HSE12s gives the BaZnIn4 (110) surface in Cmcm (13.5-Å-thick slab) a computed VBM–CBM gap of 0.00 eV.
r2SCAN gives the Zr6Zn5In (001) surface in Immm (19.6-Å-thick slab) an average DOS within approximately ±0.2 eV of the Fermi level of 0.737 states/eV per atom.
MACE-MPA-0 (machine-learned potential) predicts that Pb3Sn3Te2Se4 in Cm has an enthalpy of formation of -0.45 eV atom⁻¹.
BLYP gives the CsSrCl3 (100) surface in P4/mbm (11.6-Å-thick slab) a computed direct gap Eg,dir of 4.665 eV.
LDA predicts that the β-NaFeO2-type CdGeN2 (010) surface (13.7-Å-thick slab) has a computed direct gap Eg,dir of 1.096 eV.
PET-OMAD-S (machine-learned potential) predicts that SrRhZn in P4/nmm has an enthalpy of formation of -0.34 eV atom⁻¹.
r2SCAN gives the La2Rh2In3 (100) surface in C2/m (4.7-Å-thick slab) a surface energy γ of 0.79 J m⁻².
r2SCAN predicts that a substitutional copper impurity at the nickel site (Cu_Ni) in inverse spinel NiFe2O4 in Imma (1 of 4 replaced) (remark: doubtful) has an a-axis lattice constant of 5.898 Å, a lattice parameter b of 5.927 Å, a length of lattice vector c of 8.446 Å, a mean dopant–neighbour distance over the 6 closest atoms of 2.068 Å and a ΔV_atom/V_atom of 0.080 %.